Q: What does r2SCAN+rVV10 give for U$_{2}$PaCs$_{3}$As$_{6}$ [No. 12]?
A: The separation of the two highest valence bands in the VBM spin channel is 0.15 eV.

Task: estimate the r2SCAN result for Rh$_{6}$Mg$_{5}$P [No. 71].
Answer: imaginary dielectric function ε$_{2}$ (interband only) at 3 eV 11 and imaginary dielectric function ε$_{2}$ (interband only) at 5 eV 7.1

Task: estimate the r2SCAN result for Ir$_{4}$RuSc$_{5}$ [No. 123].
Answer: bulk resistivity times mean free path along the axis where the product is largest 25.9 ×10⁻¹⁶ Ω m²

Task: estimate the r2SCAN+rVV10 result for AlRbCl$_{4}$ [No. 62].
Answer: calculated smallest direct gap 6.12 eV

Q: What does r2SCAN+rVV10 give for ZnRuSb$_{6}$ [No. 12]?
A: The density of states at the Fermi level with spin-orbit coupling is 0.44 per eV per atom.

Task: estimate the r2SCAN result for Pd$_{2}$Ti [No. 71].
Answer: mean atomic volume 15.2 A^3/atom

Q: What does r2SCAN give for Ir$_{6}$FeCr [No. 123]?
A: The bulk modulus B$_{0}$ is 306 GPa.

Task: estimate the r2SCAN+rVV10 result for Ca3SnBr8 [R-3m].
Answer: mean Bader atomic volume of calcium 13.8 Å^3, mean Bader atomic volume of tin 23.2 Å^3 and mean Bader atomic volume of bromine 40.4 Å^3